First-principles data

r2SCAN run on Ba₂Pd₃AuIn₄ (space group P4̄m2) finished: heat of formation = -0.7 eV atom⁻¹
r2SCAN run on VRh3 (space group Pm-3m) finished: heat of formation = -0.4 eV atom⁻¹
r2SCAN run on SrPt₆B₂ (space group P6/mmm) finished: heat of formation = -0.6 eV atom⁻¹
r2SCAN run on Sc₆GaSe₃S₂ (space group C2/m) finished: heat of formation = -1.7 eV atom⁻¹
r2SCAN run on Sc₆Zn₅ (space group Immm) finished: heat of formation = -0.3 eV atom⁻¹
r2SCAN run on AgRh(PO4)2 (space group P-1) finished: heat of formation = -1.6 eV atom⁻¹
r2SCAN run on MnCo₄Ni₄ (space group I4/mmm) finished: heat of formation = 0.0 eV atom⁻¹
r2SCAN run on EuCu (space group Pm3̄m) finished: heat of formation = 0.0 eV atom⁻¹
r2SCAN+U run on CaW2O(PO4)2 (space group Pnma) finished: heat of formation = -2.4 eV atom⁻¹
r2SCAN+rVV10 run on WMo3Te2Se6 (space group P-6m2) finished: heat of formation = -0.6 eV atom⁻¹
r2SCAN run on Y4RuCd (space group F-43m) finished: heat of formation = -0.3 eV atom⁻¹
r2SCAN run on CsAuF₃ (space group C2/m) finished: heat of formation = -1.9 eV atom⁻¹
r2SCAN run on Sc₂MoMn₅B₂ (space group P4/mbm) finished: heat of formation = -0.2 eV atom⁻¹
r2SCAN run on AgOs(PO₄)₂ (space group C2/m) finished: heat of formation = -1.7 eV atom⁻¹
r2SCAN run on Li6AgF12 (space group R-3) finished: heat of formation = -2.2 eV atom⁻¹
r2SCAN run on SrPt₅P₂ (space group Immm) finished: heat of formation = -0.7 eV atom⁻¹
r2SCAN run on Fe₃Ga (space group Immm) finished: heat of formation = -0.1 eV atom⁻¹
r2SCAN run on CaCuF5 (space group C2/c) finished: heat of formation = -2.8 eV atom⁻¹
r2SCAN run on Ca₄MgAu (space group F4̄3m) finished: heat of formation = -0.4 eV atom⁻¹
r2SCAN run on FeRuRhSn (space group F4̄3m) finished: heat of formation = -0.3 eV atom⁻¹
r2SCAN+rVV10 run on KSbH₂Br₈ (space group P1̄) finished: heat of formation = -0.7 eV atom⁻¹
r2SCAN run on Ce₂OSe₂ (space group Ibam) finished: heat of formation = -2.8 eV atom⁻¹
r2SCAN+rVV10 run on B2 dysprosium antimonide finished: heat of formation = -1.0 eV atom⁻¹
r2SCAN run on Ni₅Pt₂Cu₂ (space group C2/m) finished: heat of formation = 0.0 eV atom⁻¹
r2SCAN run on ordered Y₂Mg₀.₅Zn₀.₅ (space group P4/mmm) finished: heat of formation = -0.1 eV atom⁻¹
r2SCAN+rVV10 run on Ba3GeCl2 (space group Immm) finished: heat of formation = -1.8 eV atom⁻¹
r2SCAN run on Nb6MoCr (space group I4/mmm) finished: heat of formation = 0.0 eV atom⁻¹
r2SCAN run on BaMg₆In₄ (space group P6̄m2) finished: heat of formation = -0.3 eV atom⁻¹
r2SCAN run on Ba8IrAg2Au (space group P2/m) finished: heat of formation = -0.3 eV atom⁻¹
r2SCAN run on Y2TiRh4Ge3 (space group P-4m2) finished: heat of formation = -1.0 eV atom⁻¹
r2SCAN run on La₄Ag₃Sn (space group I4/mmm) finished: heat of formation = -0.4 eV atom⁻¹
r2SCAN run on Mg₆RhBi₂ (space group P6̄2m) finished: heat of formation = -0.3 eV atom⁻¹